Computed values

An O atom (bonded to 1 In, 1 Ga and 1 Zn; 2.67 Å from the defect) at interstitial H (charge +1; as a hydroxyl; nearest metals Zn at 2.5 Å, Zn at 2.6 Å, In at 2.7 Å, Zn at 2.9 Å and Zn at 3.0 Å) in amorphous InGaZnO4 (cooled at 3 K/ps) was studied in r²SCAN (remark: such values missed their lab check; a learned potential made the glass), where its C_Q(¹⁷O) equals 5.13 MHz and its electric field gradient asymmetry parameter equals 0.31.